First-principles data

one C atom replacing one Si atom 3.1 Å under the Si-terminated (011) face of PtSi, axis convention b < a < c, C relaxes away from the substitutional site; r²SCAN+rVV10 on rescaled rev-vdW-DF2 geometries (remark: the same calculation in rev-vdW-DF2 missed its lab check on pure metals); substitutional incorporation energy (C supplied by gaseous CH4 minus 2 H2, displaced Si going to crystalline Si): 5.44 eV; E_seg (vs. equivalent site 5.1 Å deep, negative when this site is preferred): 0.26 eV
Ga in place of one Cu atom 4.1 Å below the Cu(111) surface; BEEF-vdW on rescaled rev-vdW-DF2 geometries (remark: the same calculation in rev-vdW-DF2 missed its lab check on pure metals); E_form(Ga_Cu) with respect to GaH3(g) − 3/2 H2(g) and solid Cu: -1.70 eV
Si in place of one Al atom 2.7 Å below the Al-terminated γ-TiAl(110) surface, indices of the four-atom cell; RPBE on rescaled rev-vdW-DF2 geometries (remark: the same calculation in rev-vdW-DF2 missed its lab check on pure metals); E_sub (Si replacing Al, solid Si and Al as references): -0.24 eV; E_seg (vs. equivalent site 5.5 Å deep, negative when this site is preferred): 0.05 eV
W in place of one Al atom 2.1 Å below the Al/Ni-terminated NiAl(110) surface; RPBE on rescaled rev-vdW-DF2 geometries (remark: the same calculation in rev-vdW-DF2 missed its lab check on pure metals); E_sub (W replacing Al, solid W and Al as references): 1.92 eV; E_seg (vs. equivalent site 4.2 Å deep, negative when this site is preferred): -0.39 eV
Hf_Si in CsCl-type RuSi(110) (Ru/Si termination, site depth 2.1 Å); r²SCAN+rVV10 on rescaled rev-vdW-DF2 geometries (remark: the same calculation in rev-vdW-DF2 missed its lab check on pure metals); E_sub (Hf replacing Si, solid Hf and Si as references): -0.59 eV; E_seg (vs. equivalent site 4.2 Å deep, negative when this site is preferred): -0.14 eV
Br in place of one Ru atom 0.7 Å below the Ru(10-10) surface, Br relaxes off the site; rev-vdW-DF2 (remark: this method missed its lab check on pure metals); substitutional formation energy E_f (μ_Br from gaseous HBr minus 1/2 H2, μ_Ru from bulk solid Ru): -0.77 eV; E_seg (vs. equivalent site 4.6 Å deep, negative when this site is preferred): -5.02 eV
Ge in place of one Al atom in the top plane of the Al-terminated Al3Ta(110) surface; BEEF-vdW on rescaled rev-vdW-DF2 geometries (remark: the same calculation in rev-vdW-DF2 missed its lab check on pure metals); E_sub (Ge replacing Al, solid Ge and Al as references): -0.05 eV; E_seg (vs. equivalent site 5.3 Å deep, negative when this site is preferred): -0.69 eV
O in place of one Al atom 4.1 Å below the Al/Co-terminated CoAl(110) surface, O relaxes off the site; r²SCAN+rVV10 on rescaled rev-vdW-DF2 geometries (remark: the same calculation in rev-vdW-DF2 missed its lab check on pure metals; the slab may have a lower magnetic state); substitution energy of O for Al (O referenced to gas-phase H2O minus H2, Al to solid Al): 4.74 eV
B in place of one Si atom 4.5 Å below the Si-terminated hexagonal MoSi2(10-11) surface; RPBE on rescaled rev-vdW-DF2 geometries (remark: the same calculation in rev-vdW-DF2 missed its lab check on pure metals); E_form(B_Si) with respect to BH3(g) − 3/2 H2(g) and solid Si: 0.62 eV
In_Si in RhSi(011) (MnP type, Si termination, depth 2.6 Å), axis convention b < a < c; rev-vdW-DF2 (remark: this method missed its lab check on pure metals); E_form(In_Si) with respect to InH3(g) − 3/2 H2(g) and solid Si: -0.41 eV; E_seg (vs. equivalent site 4.2 Å deep, negative when this site is preferred): -0.35 eV
W_Rh in the outermost atomic layer of Rh(100); r²SCAN+rVV10 on rescaled rev-vdW-DF2 geometries (remark: the same calculation in rev-vdW-DF2 missed its lab check on pure metals); E_sub (W replacing Rh, solid W and Rh as references): -0.08 eV; E_seg (vs. equivalent site 3.7 Å deep, negative when this site is preferred): 0.76 eV
Ti(0001) with one Ti atom 4.5 Å below the surface replaced by O, O does not stay on-site when relaxed; BEEF-vdW on rescaled rev-vdW-DF2 geometries (remark: the same calculation in rev-vdW-DF2 missed its lab check on pure metals; magnetic, but relaxed without spin); substitution energy of O for Ti (O referenced to gas-phase H2O minus H2, Ti to solid Ti): -1.04 eV
substitutional Cu on the Si site 3.1 Å below the Ni-terminated δ-Ni2Si(100) surface, axis convention b < a < c; rev-vdW-DF2 (remark: this method missed its lab check on pure metals; the clean slab may be magnetic); E_sub (Cu replacing Si, solid Cu and Si as references): 1.88 eV
Ru-doped stepped Ir(211) (one dopant atom on the Ir site 4.6 Å below the surface); r²SCAN+rVV10 on rescaled rev-vdW-DF2 geometries (remark: the same calculation in rev-vdW-DF2 missed its lab check on pure metals); E_sub (Ru replacing Ir, solid Ru and Ir as references): -0.18 eV
one W atom replacing one Si atom 1.9 Å under the Si-terminated (10-12) face of TaSi2; rev-vdW-DF2 (remark: this method missed its lab check on pure metals); E_sub (W replacing Si, solid W and Si as references): 2.03 eV; E_seg (vs. equivalent site 4.2 Å deep, negative when this site is preferred): -0.30 eV
Ag at an Hf site in a-Hf41Si11N48, averaged over sites; RPBE on r²SCAN geometries (remark: not checked against measurements; a learned potential made the glass); substitutional energy with respect to bulk silver and bulk hafnium: 3.27 eV